First-principles data

[DFT (r2SCAN)] orthorhombic CaCrP in Pnma: calculated density = 3.57 g/cm^3, energy relative to competing phases = 44 meV per atom, crystal binding energy relative to isolated atoms = 3.83 eV per atom
[DFT (r2SCAN)] orthorhombic U2ReOs2 in Cmcm: K0 = 205 GPa
[r²SCAN+U] CuNi3MnO5 in Cm: calculated smallest valence-to-conduction band separation at the same k-point = 0.93 eV
[r²SCAN0] monoclinic MgBe2F6 in C2: calculated energy band gap = 11.05 eV
[r²SCAN+U] orthorhombic SrLaNiO4 in Cmmm (remark: the magnetic order is undecided): magnetization M = 0.14 μB per atom
[DFT-PBE] monoclinic Cs2NaLaI6 in P2_1/c: calculated density = 3.98 g/cm^3, energy relative to competing phases = -7 meV per atom, crystal binding energy relative to isolated atoms = 2.99 eV per atom; vs observed: Cs2NaLaI6 (elpasolite): density = 4.2 g/cm³ (approximate value, Ce-doped)
[r²SCAN+rVV10] rock-salt BaSe in Fm-3m: calculated density = 4.98 g/cm^3, energy relative to competing phases = -340 meV per atom, crystal binding energy relative to isolated atoms = 4.86 eV per atom; vs observed: density = 5.02 g/cm³ (B1), cohesive energy = 191 kcal/mol (298 K)
[DFT (r2SCAN)] tetragonal ZnCo2InSe4 in P-42m: average volume per atom = 23.3 Å³/atom
[DFT (r2SCAN)] ZrCr2B6 in P6/mmm: largest atomic magnetic moment = 2.11 μ_B, magnetisation μ0M = 0.00 T, absolute spin polarisation at the Fermi level = 0.0 %, energy gain of the FM state over the most stable alternative spin configuration = -7 meV per magnetic atom
[DFT (r2SCAN)] monoclinic Cu2V4O11 in C2/m: calculated smallest valence-to-conduction band separation at the same k-point = 0.32 eV
[DFT (r2SCAN)] YFe2B2 in I4/mmm, no spin: shear modulus of elasticity = 70 GPa, modulus of elasticity = 178 GPa
[DFT (r2SCAN)] rhombohedral Mn5Co8Al3 in R-3m: formation energy = -0.30 eV per atom
[r²SCAN+rVV10] antifluorite K2PtCl6 in Fm-3m: formation energy = -1.52 eV per atom; vs observed: formation enthalpy = -299.6 kcal/mol
[DFT (r2SCAN)] tetragonal CeOsGe in P4/nmm: formation energy = -0.54 eV per atom
[r²SCAN0] anhydrite (calcium sulfate): calculated smallest valence-to-conduction band separation at the same k-point = 9.92 eV, calculated density = 3.01 g/cm^3, energy relative to competing phases = -272 meV per atom; vs observed: density = 2.96 g/cm³ (CaSO4 II (anhydrite))
[DFT (r2SCAN)] rhombohedral Cs3Ag3As2 in R-3m: calculated density = 5.43 g/cm^3, energy relative to competing phases = -54 meV per atom, crystal binding energy relative to isolated atoms = 2.49 eV per atom